Calculated properties

Task: estimate the r2SCAN+rVV10 result for tetragonal La8Bi5Te (I-4).
Answer: mean Bader charge (La) 1.25 e, mean Bader charge (Bi) -1.70 e and mean Bader charge (Te) -1.54 e

Q: What does r2SCAN+rVV10 give for rhombohedral La2Ga2Se (R-3m)?
A: The mean Bader charge (La) is 1.52 e, the mean Bader charge (Ga) is -0.81 e and the mean Bader charge (Se) is -1.41 e.

Q: What does DFT-r2SCAN give for orthorhombic PtCu2Au5 (Pbam)?
A: The mean Bader charge (Pt) is -0.26 e, the mean Bader charge (Cu) is 0.44 e and the mean Bader charge (Au) is -0.12 e.

Q: What does DFT-r2SCAN give for tetragonal ThPd6Hg (P4/mmm)?
A: The mean Bader charge (Th) is 1.81 e, the mean Bader charge (Pd) is -0.32 e and the mean Bader charge (Hg) is 0.10 e.

Task: estimate the DFT-r2SCAN result for BaAu6Sb4 (P-6).
Answer: mean Bader charge (Ba) 1.39 e, mean Bader charge (Au) -0.50 e and mean Bader charge (Sb) 0.40 e

Q: What does DFT-r2SCAN give for cubic Sc6Ag2CO (Fm-3m)?
A: The mean Bader charge (Sc) is 1.49 e, the mean Bader charge (Ag) is -2.50 e, the mean Bader charge (C) is -2.39 e and the mean Bader charge (O) is -1.58 e.

Q: What does r2SCAN+U+rVV10 give for triclinic RbMnSn2I8 (P-1)?
A: The mean Bader charge (Rb) is 0.84 e, the mean Bader charge (Mn) is 1.20 e, the mean Bader charge (Sn) is 0.98 e and the mean Bader charge (I) is -0.50 e.

Q: What does DFT-r2SCAN give for monoclinic Cu2AgZn2Al2 (C2/m)?
A: The mean Bader charge (Cu) is -0.45 e, the mean Bader charge (Ag) is -1.04 e, the mean Bader charge (Zn) is -0.07 e and the mean Bader charge (Al) is 1.04 e.

Task: estimate the DFT-r2SCAN result for Fe4Ir5Ga (P4/mmm).
Answer: mean Bader charge (Fe) 0.85 e, mean Bader charge (Ir) -0.85 e and mean Bader charge (Ga) 0.88 e

Q: What does r2SCAN+rVV10 give for C12H17N3O2S (P-1)?
A: The mean Bader charge (C) is 0.42 e, the mean Bader charge (H) is 0.06 e, the mean Bader charge (O) is -1.19 e, the mean Bader charge (N) is -1.31 e and the mean Bader charge (S) is 0.21 e.

Task: estimate the DFT-r2SCAN result for monoclinic NaGaH3 (P2_1/c).
Answer: mean Bader charge (Na) 0.87 e, mean Bader charge (Ga) 0.66 e and mean Bader charge (H) -0.51 e

Q: What does DFT-r2SCAN give for orthorhombic KGaH2 (Pnma)?
A: The mean Bader charge (K) is 0.81 e, the mean Bader charge (Ga) is 0.25 e and the mean Bader charge (H) is -0.53 e.